DFT results

According to rVV10, Sn3S3Se2Te [R3] has a polycrystalline shear modulus in the Voigt-Reuss-Hill approximation of 16.38 GPa, an isotropic Young's modulus in the Voigt–Reuss–Hill (VRH) scheme of 42.46 GPa, a C11 of 92.84 GPa, a C12 of 30.29 GPa and a C13 of 20.29 GPa.